Calculated properties

MnCo2Zn [Fm-3m, #225] / HSE06 hybrid DFT (remark: doubtful; without LO-TO splitting) / highest Γ-point phonon frequency 249 cm^-1
RbIrS2 [P-3m1, #164] / DFT (PBEsol) (remark: without LO-TO splitting) / highest Γ-point phonon frequency 344 cm^-1
YHf4Co5 [P4/mmm, #123] / PET-OMat-S (machine-learned potential) (remark: without LO-TO splitting) / highest Γ-point phonon frequency 190 cm^-1
Co5Al3 [P3m1, #156] / EAM (force field) (remark: doubtful: it relaxed to a cell whose proportions differ from the given one's by over 8%; without LO-TO splitting) / highest Γ-point phonon frequency 320 cm^-1